| crystal | symmetry | theory | result |
|---|---|---|---|
| BeMnV5Si | Pmm2, no. 25 | r2SCAN | largest atom-resolved magnetic moment 2.15 Bohr magnetons; μ_0M_s 0.00 T; absolute spin polarisation at the Fermi level 0.00 % |
| Sr5O4Te | Cmmm | DD-r2SCANH with spin-orbit coupling | theoretical electronic band gap 3.85 eV |
| Bi12Se19 | R-3m, no. 166 | r2SCAN+rVV10 | net magnetization 0.00 μ_B/atom |
| Zr2N2Te | P63/mmc | r2SCAN | E_f -1.65 eV atom⁻¹ |
| Cs2Li2Ni3Mn2O14As2 | P-1, no. 2 | r2SCAN+U+rVV10 | volume per atom 13.2 Å³/atom |
| AlGa2Zr(221) surface | P4/mmm, no. 123 | r2SCAN | surface energy 1.05 J m-2 |
| Pb2Zr2Hf2C3 | P-3m1, no. 164 | r2SCAN | net magnetization 0.00 μ_B/atom |
| PbInNb16Si6C8 | P-6m2, no. 187 | r2SCAN | bulk modulus B 197 GPa |